Computed values

Crystal; Space group; Case; Functional; Remark; Result
monoclinic Zn₃H₂I₄; C2/c; -; hybrid DFT (HSE06); -; "calculated Eg (direct) 3.89 eV; calculated Eg^SOC 3.45 eV; ρ 3.93 g/cm^3; E_hull (compound itself excluded from the hull) 45 meV atom⁻¹"
orthorhombic potassium copper oxide KCuO₂; Cmcm; -; r2SCAN+U; -; B0 41 GPa
triclinic Cs₄KBaNi₆O₁₂; P1̄; temperature: 300; Boltzmann equation in r2SCAN+U; without scattering by spins; "r2SCAN+U direction-averaged lattice thermal conductivity κL at 300 K 1.79 W/(m·K); smallest principal value of the lattice thermal conductivity tensor at 300 K from the Boltzmann transport equation with r²SCAN+U 0.81 W/(m·K); κ_lat anisotropy ratio (max/min) at 300 K from BTE calculations using r2SCAN with a Hubbard U correction 4.33"
orthorhombic sodium indium sulfide NaIn₂S₃; Immm; (0 1 1)-oriented surface; r2SCAN+rVV10; -; work function φ 4.86 eV
AgCdAlTeSe2; C2221; -; DFT (r2SCAN); -; "shear modulus G 16 GPa; Young's modulus 45 GPa"
Ti3Ta4W12Ru4Os4Sn3; Amm2; -; DFT (r2SCAN); -; "ρ 16.03 g/cm^3; E_hull (compound itself excluded from the hull) 48 meV atom⁻¹; cohesive energy (E_coh) 7.24 eV per atom; Fermi-level density of states 0.26 per eV per atom"
CdPtTe2Cl2; P-3m1; -; r2SCAN+rVV10; -; cell volume per atom 26.7 Å³ per atom
tetragonal copper zinc nickel telluride Cu₂ZnNiTe₄; I4̄2m; -; r2SCAN+rVV10; -; "largest local moment 0.79 μ_B; net magnetization 0.00 T; magnitude of the spin polarization at the Fermi level 0.00 %; energetic preference for ferromagnetism over the lowest-lying alternative ordering -22 meV per magnetic atom"